First-principles data

a-GeAsSe (atomic ratio Ge:As:Se = 21:29:50) | DFT (r2SCAN) (remark: a learned potential made the glass) | zero-frequency dielectric constant 10.618
a-SiCO (atomic ratio Si:C:O = 64:26:10, 2.358 g/cc) | r2SCAN+rVV10 (remark: a learned potential made the glass) | k_min(300 K) in the Cahill-Pohl model 1.2 W/m-K | Cahill minimum lattice thermal conductivity κ_min at high temperature 1.6 W/m-K | longitudinal elastic wave speed 7.98 km s⁻¹ | transverse sound velocity 4.96 km s⁻¹
a-Hf₁₆.₈Si₇.₇Al₇.₄La₃.₂O₆₄.₉ | DFT (r2SCAN) (remark: a learned potential made the glass) | zero-frequency dielectric constant 13.153
amorphous N40Si30B15H15 at 2.541 g/cm³ | r2SCAN+rVV10 (remark: a learned potential made the glass) | k_min(300 K) in the Cahill-Pohl model 1.6 W/m-K | Cahill minimum lattice thermal conductivity κ_min at high temperature 2.3 W/m-K | longitudinal elastic wave speed 9.29 km s⁻¹ | transverse sound velocity 5.31 km s⁻¹